Q: What does r2SCAN+rVV10 give for the (101) Co2Ir surface (Cm, no. 8)?
A: The γ_surf is 2.7 J/m^2.

Q: What does r2SCAN give for a neutral O vacancy in calcite-type ScBO3 (R-3c) (O-rich)?
A: The formation energy E_f is 6.9 eV.